DFT-r2SCAN gives Ti solute at the bcc Mo Σ13 (510)[001] STGB (segregant areal density 1.32 nm^-2) (remark: this method missed its lab check) an impurity segregation energy at its preferred segregation site, relative to its preferred site in bulk molybdenum (negative if bound) of -0.11 eV.